Q: What does r²SCAN give for Be migration by the vacancy mechanism in Ti5Si3 (space group P63/mcm) (on Ti's site, paired with a vacancy of Ti)?
A: The Be magnetic moment in the lowest-energy configuration is 0 Bohr magnetons, the relaxation volume in the lowest-energy state is -12.8 Å³, the minimum Be-Ti distance in the ground state is 2.51 Å and the minimum Be-Si distance in the ground state is 2.56 Å.

Task: estimate the r²SCAN result for Be substituted at the Zr position in non-crystalline Ni50Zr50 (site-averaged) (remark: a learned potential made the glass).
Answer: magnetic moment on Be 0 Bohr magnetons and nearest-neighbor distance of Be 2.33 Å

Task: estimate the r²SCAN result for Be substituted at the Ni position in non-crystalline Ni60Nb40 (site-averaged) (remark: a learned potential made the glass).
Answer: magnetic moment on Be 0 Bohr magnetons and nearest-neighbor distance of Be 2.15 Å

Q: What does r²SCAN give for Be migration by the interstitial mechanism in Ta2AlC (space group P63/mmc)?
A: The magnetic moment of Be at the transition state is 0 Bohr magnetons, the transition-state relaxation volume is 6.6 Å³, the nearest beryllium-aluminum distance at the transition state is 2.19 Å and the nearest beryllium-tantalum distance at the transition state is 2.52 Å.